Compound  Symmetry  System  expt.  Method  Enthalpy of formation [eV/atom]
rhombohedral germanium selenide  R3m, rhombohedral  -  GeSe (Pnma): formation enthalpy = -50.3 kJ/mol (298.15 K, fluorine combustion calorimetry)  r²SCAN+rVV10  -0.19
Mo3O6F2  P2/m  no spin  -  r²SCAN  -2.20
W6CaO12  R-3, rhombohedral  -  -  r²SCAN  -2.16
Mo5Sc4C9  P-6m2, hexagonal  -  -  r²SCAN  -0.42
ordered Mg1.5Cd0.5Zn2Si3As6S  Pmm2, orthorhombic  -  -  r²SCANh  -0.43
Sc2Rh6B  Fm-3m  -  -  r²SCAN  -0.81
ordered Hf0.5Zr1.5O3S  Pcca, orthorhombic  -  -  r²SCAN  -3.24
ordered In1.5Ga0.5O3  Ia-3, cubic  -  -  HSE  -1.67
thallium indium disulfide-III  -  -  -  r²SCAN  -0.70
CrNbO4 (chromium niobate)  P2/c, monoclinic  -  -  r²SCAN+U  -2.76
TlBiTe2 (thallium bismuth telluride)  Fd-3m, cubic  -  -  r²SCAN+rVV10  -0.34
NpNbO6  P-1  no spin  -  r²SCAN  -2.67